O-deficient site (V_O) with added F close to the a-HfO2/a-In3GaZn2O8 interface, within non-crystalline HfO2, 2.0 Å from interface no. 1 | DFT (r2SCAN) (remark: one site in one model; shallow levels aren't counted) | stable charge across the gap of amorphous In3GaZn2O8 1 e
an O vacancy near the interface of amorphous Al2O3 on amorphous In3GaZn2O8, 2.1 Å into the amorphous Al2O3 from interface 2, at a site bonded to 2 Al | DFT (r2SCAN) (remark: one site in one model; shallow levels aren't counted; a lower structure may be missing) | stable charge across the gap of amorphous In3GaZn2O8 2 e